Simulation summary

[r²SCAN+rVV10] Si0.64Sr0.29Al0.07O1.675 glass (remark: a learned potential made the glass): mass per unit volume = 3.06 g/cm^3
[r²SCAN+rVV10] Si0.89Mg0.11O1.89 glass (remark: a learned potential made the glass): mean Born effective charge (BEC) on magnesium atoms = 1.98 e, mean Born effective charge (BEC) on oxygen atoms = -1.63 e, mean Born effective charge (BEC) on silicon atoms = 3.21 e
[r²SCAN+rVV10] Ge0.12As0.05Se0.83 glass (remark: a learned potential made the glass): density (d) = 4.273 g/cm^3, elastic modulus (E) = 14.641 GPa, ⟨CN⟩ = 2.290, average bond distance = 2.379 Å, formation energy E_f = -0.036 eV/atom
[r²SCAN+rVV10] Sb0.13Te0.39Se0.48 glass (remark: a learned potential made the glass; this method failed its lab check; its conductivities tend to be low): thermal conductivity at 300 K from Allen-Feldman theory = 0.151 W/m·K, α(300 K) = 0.122 mm²/s
[r²SCAN+rVV10] Ge0.31Sb0.36Se0.33 glass (remark: a learned potential made the glass): mass per unit volume = 5.35 g/cm^3
[r²SCAN with HSE06's shift] Si0.55Ca0.37Ti0.08O1.63 glass (remark: a learned potential made the glass): calculated Tauc band gap = 4.512 eV, optical constant n at 633 nm = 1.660
[r²SCAN+rVV10] Si–C–H glass (10 at.% Si, 58 at.% C and 32 at.% H, ρ = 2.470 g/cm³) (remark: a learned potential made the glass; the glass is under strong stress): P = 14.5 GPa
[r²SCAN+rVV10] As0.13Te0.39Se0.48 glass (remark: a learned potential made the glass; this method failed its lab check; its conductivities tend to be low): Allen-Feldman thermal conductivity at 600 K = 0.144 W/m·K